Computed values

r²SCAN+rVV10 predicts that the band of the N-H stretch of weakly hydrogen-bonded NH bonded to three Al (one mode per cell) at the reacting site after the step N-H* + HfCl4 → N-HfCl3* + HCl on AlN(10-10), with one NH2 on each top Al and one H on each top N (0.9 nm² cell) (remark: noisy force constants; the product may have lower forms) has a Cartesian force constant between the bond's two atoms (along the bond) of 37.0 eV/Å².